Within PET-OMAD-S (machine-learned potential), Mg2NiAu (Fm-3m) (remark: without LO-TO splitting) is found to have an ω_max(Γ) of 295 cm-1. Within r2SCAN, In2AlP2As (P-3m1) (remark: without LO-TO splitting) is found to have an ω_max(Γ) of 274 cm-1. Within HSE03, BaLaZn3In (P3m1) (remark: without LO-TO splitting) is found to have an ω_max(Γ) of 163 cm-1. Within r2SCAN, IrSbP (P21/c) (remark: without LO-TO splitting) is found to have an ω_max(Γ) of 461 cm-1. intermetallic CrRh3 (Pm-3m) was studied in PBEsol (remark: without LO-TO splitting), where its ω_max(Γ) equals 235 cm-1. Within SevenNet-0 (machine-learned potential), TaZn3 (P4/mmm) (remark: doubtful: it relaxed to a cell whose proportions differ from the given one's by over 8%; without LO-TO splitting) is found to have an ω_max(Γ) of 206 cm-1. the lithium cadmium iodide Li2CdI4 (I-42m) was studied in PBEsol (remark: without LO-TO splitting), where its ω_max(Γ) equals 301 cm-1. the barium silver phosphide BaAgP (P63/mmc) was studied in r2SCAN (remark: without LO-TO splitting), where its ω_max(Γ) equals 216 cm-1. Within PBEsol, CdHg2Zn2Se5 (R3m) (remark: without LO-TO splitting) is found to have an ω_max(Γ) of 224 cm-1. chloromagnesite (MgCl2) ([1-100], [11-20] shear strain component = +5.4%) was studied in SevenNet-l3i5+D3(BJ) (machine-learned potential) (remark: without LO-TO splitting), where its ω_max(Γ) equals 335 cm-1. laitakarite (Bi4Se3) (-1.5% uniaxial deformation along [1-100]) was studied in rVV10 (remark: without LO-TO splitting), where its ω_max(Γ) equals 154 cm-1. the nickel tin antimonide Ni2SnSb (R-3m) was studied in r2SCAN (remark: doubtful: it relaxed to a cell whose proportions differ from the given one's by over 8%; without LO-TO splitting), where its ω_max(Γ) equals 165 cm-1.